Within r2SCAN ΔSCF on r2SCAN+rVV10 geometries, a C atom (in C9H24HfN3; bonded to 3 H and N; C-N 1.46 Å) of the adsorbed product of the step Hf(NEtMe)4 → Hf(NEtMe)3* + NEtMe* on pristine monoclinic HfO2(-111) (at a coverage of 0.76/nm²) (remark: its lab check passed, but had no case like this; the product may have lower forms) is found to have a C 1s binding energy (referenced to the vacuum level of the adsorbate-free surface, calibrated to one measured line) of 290.46 eV. A C atom (in C3H5O; bonded to 3 H and C) of reacted EtCOOH (split into C3H5O (on Ni and Si) and OH (on Si)) on pristine NiSi(010) in the Pnma setting with b as the smallest lattice parameter (at a coverage of 0.89/nm²) was studied in RPBE ΔSCF on r2SCAN+rVV10 geometries (remark: its lab check passed, but had no case like this; the thin slab distorts; the surface is metastable, as it has a lower form; other products may be lower), where its C 1s binding energy (referenced to the Fermi level, calibrated to one measured line) equals 284.47 eV. Within r2SCAN ΔSCF on r2SCAN+rVV10 geometries, a C atom (bonded to 3 H and C) of intact adsorbed BuSH on dried a-SiO2 with strained, exposed Si atoms and 1.4 free OH groups per nm² (at a coverage of 0.69/nm²) (remark: its lab check passed, but had no case like this; one small patch, and a learned potential made the glass; the surface is metastable, as it has a lower form) is found to have a C 1s binding energy (referenced to the vacuum level of the adsorbate-free surface, calibrated to one measured line) of 290.28 eV. A C atom (in C5H7O2; bonded to O and 2 C, and to N of the surface) of reacted acetylacetone (enol) (split into C5H7O2 (on Al and N) and H (on N)) on bare, unpassivated (10-10) AlN (at a coverage of 1.08/nm²) was studied in r2SCAN ΔSCF on r2SCAN+rVV10 geometries (remark: its lab check passed, but had no case like this; other products may be lower), where its C 1s binding energy (referenced to the vacuum level of the adsorbate-free surface, calibrated to one measured line) equals 291.55 eV.